Computed values

- amorphous InGaZnO4, Ga atom (bonded to 4 O; 3.65 Å from the defect) at an O vacancy (charge 0; the missing O was bonded to 2 In and 1 Zn; nearest metals In at 1.7 Å, In at 2.0 Å, Zn at 2.6 Å, Ga at 3.4 Å and Ga at 3.7 Å): r²SCAN (remark: such values missed their lab check; a learned potential made the glass) C_Q (e²qQ/h) of ⁷¹Ga 20.7 MHz, quadrupolar asymmetry parameter η_Q 0.79
- a-SiO2 surface, OH coverage 4.1 nm⁻², etch step (*O)3SiF + HF(g) → (*O)2SiF2 + *OH (HF breaking the Si-O back bond), bonded neighbors of one Si in the initial state: F (1.58 Å), O (1.60 Å), O (1.61 Å), O (1.63 Å), lateral cell area 1.45 nm²: r²SCAN+rVV10 (remark: one patch of a glass that a learned potential made; one site of one small amorphous model; the reference surface relaxed to a lower form; the surface is metastable, as it has a lower form) change in zero-point energy from the adsorbed state to the transition state -0.08 eV, ZPE(TS) − ZPE(separated reactants) 0.00 eV, zero-point energy correction to the pre-reaction adsorption energy 0.08 eV, zero-point energy correction to the reaction energy, from separated reactants to product 0.09 eV